Computed values

We ran DFT (PBEsol) on Se_{I} in layered antiperovskite Na4OI2 (1 in 10) and found that its calculated max. energy gap near EF is 2.440 eV and its calculated energy gap between occupied and unoccupied states is 0.000 eV.
When Al2Se5 (space group C2/m) is calculated with DFT-LDA (remark: doubtful: it includes the strain energy of another functional's geometry), the formation energy from the elements is -0.6 eV atom⁻¹.
We ran r2SCAN meta-GGA on Sn7Ge2Si7 (space group P2) and found that its lattice constant a is 5.957 Å, its unit-cell edge length b is 5.988 Å and its lattice constant c is 11.89 Å.
We ran r2SCAN meta-GGA on Ni2Pd2Ru4Si7Ge (space group Cm) and found that its formation energy from the elements is -0.5 eV atom⁻¹.
When the (101) surface of NbNi2Zn3 (space group P4/mmm) (10.9 Å film) is calculated with DFT (PBEsol), the density of states N(E) averaged over approximately EF ± 0.2 eV is 0.683 states/eV per atom.
We ran r2SCAN meta-GGA on the (100) facet of Zn4HgS4Se (space group Imm2) (7.8 Å film) and found that its specific surface energy is 0.4 J m⁻².
We ran HSE06 hybrid DFT on RhMn4Ta5 (space group P4/mmm) and found that its calculated electronic band gap is 0.0 eV.
When 2H-NbS2 (space group P63/mmc) is calculated with HSE06 hybrid DFT (remark: doubtful: a missing or small moment may come from starting with too little spin, or none), the density of states N(E) averaged over approximately EF ± 0.4 eV is 0.613 states/eV per atom.
When the (110) facet of ZnAuLaCa (space group F-43m) (7.7 Å film) is calculated with PET-OMAD-S (machine-learned potential), the specific surface energy is 0.7 J m⁻².
When Ga3AlAg4S8 (space group C2) is calculated with DFT (PBEsol) (remark: doubtful: it relaxed to a cell whose proportions differ from the given one's by over 8%), the formation energy from the elements is -0.6 eV atom⁻¹.
We ran HISS on Ag_{Ti} in Pd3Ti2 (space group C2/m) (1 in 12) and found that its density of states N(E) averaged over approximately EF ± 0.4 eV is 0.439 states/eV per atom.
When Zn3SnSi2O9 (space group C2) is calculated with SevenNet-0+D3(BJ) (machine-learned potential), the frequency of the highest optical mode at Γ in the computed cell is 968.0 cm-1 and the formation energy referenced to the Amm2 phases of ZnSiO3 and ZnSnO3 is -5.646 meV/atom.
When the (100) facet of ordered Cd0.6Zn0.4S (space group Imm2) (5.9 Å film) is calculated with HSE06 hybrid DFT, the VBM depth below vacuum is 6.5 eV.
When the (101) surface of K2OsO2Cl4 (space group I4/mmm) (21.7 Å film) is calculated with DFT-LDA, the VBM depth below vacuum is 6.0 eV.
When Ga2Co4Ca3 (space group C2/m) is calculated with PBEsol+DMFT, the largest lasting magnetic moment of any d shell in the paramagnetic regime is 0.545 μ_B, the largest equal-time local magnetic moment of any d shell is 1.449 μ_B and the mass enhancement factor is 1.999.
When Hf substituting for Cu in B2 PdCu (space group Pm-3m) (1 in 16) is calculated with DFT (PBEsol), the density of states N(E) averaged over approximately EF ± 0.4 eV is 0.521 states/eV per atom.